Simulation summary

Mg2SiGeAs4 [No. 82]
functional: SG4
remark: doubtful
conduction-band effective mass: 0.53 m₀

MgK2ZnH4F2 [I4/mmm]
functional: r2SCAN+D4
conduction-band effective mass: 0.41 m₀

Ba3PCl3 [No. 221]
functional: DFT (LDA)
conduction-band effective mass: 0.41 m₀

BaNaAuF6 [No. 5]
functional: DFT-r2SCAN
remark: doubtful
conduction-band effective mass: 9.02 m₀